Computed values

crystal  system  theory  energy relative to the unstrained structure [meV/atom]  avg. in-plane σ_2D (tension > 0) [N/m]
B2PN  two-dimensional structure, biaxial in-plane strain ε = -3%  PBEsol  53.73  -8.609